Simulation summary

crystal  space group  system  method  remark  net spin magnetisation per cell [Bohr magnetons]  largest local spin magnetic moment μ_spin [Bohr magnetons]
zincblende TiC  No. 216  B at the C position (BC), site fraction 1/16  PW91  doubtful  0.324  0.125
BaSrTi2O6  No. 25  F at the O position (FO) (site 2 of 4), x_F = 16.7%  GGA-PBE  doubtful: the moment doesn't fit the electron count, so bands are partly filled on this k-mesh  0.516  0.297
Si2GeN4  P1  neutral N vacancy (site 8 of 16), 28-atom cell  LAK  -  1  0.176
Sr4As2O  No. 139  Ge at the As position (GeAs), site fraction 1/10  r²SCAN  -  1  0.263
Cd4S3Se  No. 156  Au at the Cd position (AuCd) (site 4 of 4), x_Au = 6.25%  GGA-PBEsol  doubtful  0.428  0.103
BiSbSeTe2  -  Pb substituting for Bi in a sheet, 1 in 4  LDA  doubtful: the moment doesn't fit the electron count, so bands are partly filled on this k-mesh  0.716  0.053
GaN  No. 36  Eu at the Ga position (EuGa), doped with 25% europium and biaxially strained by -1.2% in the (11-20) plane  GGA-PBEsol  -  6  6.054
HfSiC2  No. 160  In at the Si position (InSi), x_In = 14.3%  GGA-PBE  doubtful  0.280  0.012